Simulation summary

Crystal	Space group	Theory	Result
Pd₂Ni₂Pt₄Li	Imm2, no. 44	PBEsol+DMFT	largest persistent d-electron local moment in the paramagnet 0.443 μB; largest instantaneous d-shell magnetic moment 1.062 μB; ratio of the quasiparticle effective mass to the band mass 1.562
Mn₂CuSe₄	C2/m, no. 12	r2SCAN	crystal density 5.941 g/cm3; mean NN distance 2.532 Å; lattice parameter a 13.22 Å; b-axis lattice constant 3.715 Å; c lattice constant 6.341 Å; conventional-cell β 118.5 °
VWGe	P4/nmm	vdW-DF2	electronic DOS in a window of about ±0.2 eV centered on the Fermi energy 0.930 states/eV per atom
TlMgO₆Cl	P312, no. 149	SevenNet-0 (machine-learned potential)	average volume per atom 12 Å³ per atom